Calculations on hexagonal zirconium monoxide (biaxially strained by +1.5% in the (0001) plane) with DFT-LDA yield a density of states within about 0.2 eV of the Fermi level of 0.077 states/eV per atom.
With r2SCAN meta-GGA, we obtain for ScVIr6 in P4/mmm (+1.5% shear strain between [100] and [001]) a density of states within about 0.2 eV of the Fermi level of 0.727 states/eV per atom, an energy relative to the unstrained cell of 2.397 meV/atom and a shear stress of 3.512 GPa.
Calculations on RhSn in C2/m with r2SCAN meta-GGA yield a density of states within about 0.2 eV of the Fermi level of 0.243 states/eV per atom, a mean Fermi velocity of 4.852 10⁵ m/s and an energy relative to the P213 structure of 55.50 meV/atom.
With TM, we obtain for VTiN2 in No. 166 a density of states within about 0.2 eV of the Fermi level of 0.571 states/eV per atom.
Calculations on Pd3MoSi2 in No. 123 with PBEsol+SOC yield a density of states within about 0.2 eV of the Fermi level of 0.628 states/eV per atom.
Calculations on RuCo4Ni3 in Pmmm with mBEEF yield a density of states within about 0.2 eV of the Fermi level of 0.849 states/eV per atom, a spin polarisation near the Fermi level of -39.07 % and a largest spin moment on one atom of 1.998 μB.
Calculations on AlHf3N2 in No. 71 with revTPSS yield a density of states within about 0.2 eV of the Fermi level of 0.292 states/eV per atom.
Calculations on PtP in No. 166 (biaxially strained by -3% in the (0001) plane) with optB88-vdW yield a density of states within about 0.2 eV of the Fermi level of 0.500 states/eV per atom and a mean Fermi velocity of 6.258 10⁵ m/s.
Calculations on ZrTi2Se5Te in No. 156 (biaxially strained by +3% in the (0001) plane) with r2SCAN+rVV10 (remark: doubtful: the average over energy may be far from the value at the Fermi level itself, and can even change the other way) yield a density of states within about 0.2 eV of the Fermi level of 0.221 states/eV per atom.
Calculations on Zr4FeCo in I422 with MS2 yield a density of states within about 0.2 eV of the Fermi level of 0.836 states/eV per atom.
Calculations on AuCuIn2Sn4 in P3m1 with BEEF-vdW (remark: doubtful) yield a density of states within about 0.2 eV of the Fermi level of 0.431 states/eV per atom.
With HSE06 hybrid DFT, we obtain for BiSn3Cu4Ba2 in No. 115 (biaxially strained by +1% in the (100) plane) (remark: doubtful) a density of states within about 0.2 eV of the Fermi level of 0.449 states/eV per atom.
Calculations on Zn2Ni2NbTi in No. 164 with DFT-LDA yield a density of states within about 0.2 eV of the Fermi level of 0.479 states/eV per atom.
With DFT-LDA, we obtain for Zn4AuBa5 in No. 123 a density of states within about 0.2 eV of the Fermi level of 0.819 states/eV per atom.
With MS-B86bl, we obtain for Al5ScLu4 in No. 123 (fixed Lu4ScIn5 cell) a density of states within about 0.2 eV of the Fermi level of 0.709 states/eV per atom.
Calculations on GaMo in No. 221 with GGA-PBEsol yield a density of states within about 0.2 eV of the Fermi level of 0.905 states/eV per atom, a mean Fermi velocity of 5.448 10⁵ m/s and an energy relative to the I41/amd structure of 17.99 meV/atom.